First-principles data

[HSE06] interstitial C near the interface of SiO2 on the polar faces of 4H-SiC (model 3), 0.6 Å into the amorphous SiO2 from interface 2, the C face, (000-1), of 4H-SiC against SiO2, bonded to 1 C + 1 O at charge +2, bonded to 1 C + 1 H + 1 O + 1 Si at charge -2 (remark: one site in one model; includes a wider rearrangement of the stack; the defect moves or rebonds away from this site; a charge may be bound only by the small cell; this method missed its lab check): U_eff (q = -1) = -0.91 eV